Computed values

At the rSCAN level, WC-type molybdenum monophosphide ((112̄0) biaxial strain, ε = -1.5%) shows a density of electronic states g(E) within roughly 0.2 eV on either side of the Fermi level of 0.388 states/eV per atom and an average vF of 6.240 10⁵ m/s.